Calculated properties

crystal & space group & functional & result \\
\hline
SrBiSe2F & P4/nmm & r2SCAN+rVV10 & density of states effective mass for electrons 0.97 m₀; CB effective density of states at 300 K 2.4e+19 cm^-3; spacing of the two lowest CBs 0.00 eV; effective hole mass 0.25 m₀; DOS effective mass m*_DOS (holes) 1.4 m₀; effective DOS N_v (T = 300 K) 3.9e+19 cm^-3 \\
Sr2ZrTe4 & Pbam & r2SCAN+rVV10 & density of states effective mass for electrons 1.2 m₀; CB effective density of states at 300 K 3.2e+19 cm^-3; spacing of the two lowest CBs 0.00 eV; effective hole mass 0.48 m₀; DOS effective mass m*_DOS (holes) 0.46 m₀; effective DOS N_v (T = 300 K) 7.8e+18 cm^-3 \\
SrNiCoF6 & P-31c & r2SCAN+U & density of states effective mass for electrons 37 m₀; CB effective density of states at 300 K 5.7e+21 cm^-3; ΔE to next CB (same spin) 0.00 eV; energy separation to the opposite-spin conduction band minimum 0.47 eV; DOS effective mass m*_DOS (holes) 34 m₀; effective DOS N_v (T = 300 K) 5e+21 cm^-3 \\
CsNdCdTe3 & Cmcm & r2SCAN+rVV10 & density of states effective mass for electrons 0.82 m₀; CB effective density of states at 300 K 1.9e+19 cm^-3; spacing of the two lowest CBs 0.14 eV; effective hole mass 0.51 m₀; DOS effective mass m*_DOS (holes) 0.78 m₀; effective DOS N_v (T = 300 K) 1.7e+19 cm^-3 \\
PaHTeS & R3m & r2SCAN+rVV10 & density of states effective mass for electrons 19 m₀; CB effective density of states at 300 K 2.1e+21 cm^-3; spacing of the two lowest CBs 0.15 eV; effective hole mass 1.3 m₀; DOS effective mass m*_DOS (holes) 3.8 m₀; effective DOS N_v (T = 300 K) 1.9e+20 cm^-3 \\
YWN3 & Cmcm & r2SCAN & density of states effective mass for electrons 2.1 m₀; CB effective density of states at 300 K 7.6e+19 cm^-3; spacing of the two lowest CBs 0.95 eV; effective hole mass 1.1 m₀; DOS effective mass m*_DOS (holes) 2.2 m₀; effective DOS N_v (T = 300 K) 8.1e+19 cm^-3 \\
Cs2NbCl4F2 & C2/m & r2SCAN+rVV10 & density of states effective mass for electrons 12 m₀; CB effective density of states at 300 K 9.9e+20 cm^-3; ΔE to next CB (same spin) 0.01 eV; DOS effective mass m*_DOS (holes) 13 m₀; effective DOS N_v (T = 300 K) 1.2e+21 cm^-3; energy offset ΔE to the next same-spin valence band 2.38 eV \\
Cs3RbNp2Se6 & C2/m & r2SCAN+rVV10 & density of states effective mass for electrons 15 m₀; CB effective density of states at 300 K 1.5e+21 cm^-3; ΔE to next CB (same spin) 0.10 eV; effective hole mass 1.9 m₀; DOS effective mass m*_DOS (holes) 2.1 m₀; effective DOS N_v (T = 300 K) 7.4e+19 cm^-3 \\